DFT results

Formula & Space group & System & Functional & Result \\
\hline
K2Mn(BO3)2 & R-3m & - & r²SCAN+rVV10 & mean atomic volume 11.2 Å³/atom \\
Cs$_2$TlGaF$_6$ & Fm-3m & - & PBEsol & net magnetic moment μ 0.00 μ_B/atom \\
TlBr & F-43m & - & PBE & net magnetic moment μ 0.00 μ_B/atom \\
ZrTiNbAs & I-4 & - & r2SCAN & mean atomic volume 18.2 Å³/atom \\
RbSrSb & P4/nmm & no spin & r2SCAN & computed minimum direct energy gap 1.72 eV \\
Sr2PtH6 & I4/mmm & - & HSE06 & computed minimum direct energy gap 2.22 eV \\
LaSbSiO$_6$ & P2$_1$/m & - & HSE06 & computed bandgap 4.51 eV \\
Mn$_3$F$_7$ & Cc & - & r²SCAN+U & net magnetic moment μ 0.00 μ_B/atom \\
HfHg & P4/mmm & - & r2SCAN & mean atomic volume 20.6 Å³/atom \\
La$_3$Au$_4$Si$_4$ & Pmmn & - & r2SCAN & computed bandgap 0.00 eV \\
Rh$_2$PdSn & Fm-3m & - & PBEsol & net magnetic moment μ 0.00 μ_B/atom \\
TiNiH & Pmma & - & r2SCAN & mean atomic volume 9.5 Å³/atom \\